* P6_3/mmc MoSe2(0001)/Pnma BaBr2(001) junction: r2SCAN+rVV10 with HSE06 band edges valence band step from BaBr2 to MoSe2 1.21 eV, conduction band step from BaBr2 to MoSe2 -2.59 eV
* I4/mmm Pr2O2Te(103)/Pm-3m BaSnO3(110) junction: r2SCAN+rVV10 with HSE06 band edges (remark: 4f levels left out) valence band step from BaSnO3 to Pr2O2Te 2.56 eV, conduction band step from BaSnO3 to Pr2O2Te 2.22 eV
* Pa-3 SrN2O6(100)/P4/nmm CaHI(001) junction: r2SCAN+rVV10 with HSE06 band edges valence band step from CaHI to SrN2O6 -2.55 eV, conduction band step from CaHI to SrN2O6 -0.687 eV
* I4_1/amd Mg2NF(001)/R-3m Ba3V2O8(0001) junction: r2SCAN+rVV10 with HSE06 band edges valence band step from Ba3V2O8 to Mg2NF 2.53 eV, conduction band step from Ba3V2O8 to Mg2NF 0.856 eV
* Fm-3m Mg2Sn(110)/P4_2/mnm SnO2(110) junction: r2SCAN+rVV10 with HSE06 band edges valence band step from SnO2 to Mg2Sn 3.85 eV, conduction band step from SnO2 to Mg2Sn 1.04 eV
* Fd-3m C(111)/Pnma SrH2(001) junction, lattice match 3: r2SCAN+rVV10 with HSE06 band edges valence band step from SrH2 to C 2.01 eV, conduction band step from SrH2 to C 3.10 eV
* R-3m NaInSe2(01-12)/I-4 Cu2ZnSnS4(001) junction: r2SCAN+rVV10 with HSE06 band edges valence band step from Cu2ZnSnS4 to NaInSe2 -1.29 eV, conduction band step from Cu2ZnSnS4 to NaInSe2 -0.842 eV
* R-3 Y6WO12(11-20)/Fd-3m Si(110) junction: r2SCAN+rVV10 with HSE06 band edges valence band step from Si to Y6WO12 -1.91 eV, conduction band step from Si to Y6WO12 1.39 eV
* P42/nmc HfO2(001) on R-3 ZnGeO3(0001): r2SCAN+rVV10 with HSE06 band edges valence band step from ZnGeO3 to HfO2 -1.05 eV, conduction band step from ZnGeO3 to HfO2 0.790 eV
* R3m InSe(0001)/P312 SrGeTeO6(11-20) junction, lattice match 2: r2SCAN+rVV10 with HSE06 band edges valence band step from SrGeTeO6 to InSe 3.08 eV, conduction band step from SrGeTeO6 to InSe -1.04 eV
* P3_121 GaPO4(10-12)/I4/mmm Sr4As2O(001) junction: r2SCAN+rVV10 with HSE06 band edges valence band step from Sr4As2O to GaPO4 -4.21 eV, conduction band step from Sr4As2O to GaPO4 0.758 eV
* I4/mmm Sr2ZnN2(001)/P6_3mc ZnO(11-20) junction: r2SCAN+rVV10 with HSE06 band edges valence band step from ZnO to Sr2ZnN2 1.03 eV, conduction band step from ZnO to Sr2ZnN2 0.134 eV
* R-3m RbNdS2(0001)/Pnma MgB4(100) junction, lattice match 2: r2SCAN+rVV10 with HSE06 band edges (remark: 4f levels left out) valence band step from MgB4 to RbNdS2 -2.74 eV, conduction band step from MgB4 to RbNdS2 -0.336 eV
* F-43m GaSb(110) on Pca21 HfO2(110): r2SCAN+rVV10 with HSE06 band edges valence band step from HfO2 to GaSb 4.57 eV, conduction band step from HfO2 to GaSb -0.857 eV
* P-3m1 Er2O2Se(01-11)/Pm-3m SrTiO3(100) junction: r2SCAN+rVV10 with HSE06 band edges (remark: 4f levels left out) valence band step from SrTiO3 to Er2O2Se 1.88 eV, conduction band step from SrTiO3 to Er2O2Se 1.51 eV
* P6_3/mmc BN(0001)/P-4m2 InGaSb2(100) [zincblende (110)] junction: r2SCAN+rVV10 with HSE06 band edges valence band step from InGaSb2 to BN -2.58 eV